DFT results

Compound; Space group; System; Theory; Remark; Result
(11-20)-oriented ordered InP0.25As0.75 surface; R-3m, no. 166; film thickness 7.9 Å; r²SCAN; -; surface energy γ 0.56 J m-2
Cd2 Hg1 O3; Imm2, no. 44; -; HISS+SOC; -; "computed minimum direct energy gap 0.962 eV; m_h* (harmonic average over directions) 0.524 m_0"
Cs2 F5 Nb1 O1 Rb1; I4mm, no. 107; substitutional tantalum on the niobium site (TaNb), site fraction 1/4; GGA-PBEsol; doubtful: a missing or small moment may come from starting with too little spin, or none; substitution energy E_sub 0.06 eV
Al5 As2 Ga2 P5; Cm, no. 8; neutral aluminum vacancy (VAl) (site 5 of 5), 28-site supercell; r²SCAN; doubtful: the moment doesn't fit the electron count, so bands are partly filled on this k-mesh; "net spin magnetisation per cell 1.667 μ_B; largest single-site spin moment (m_max) 0.358 μ_B"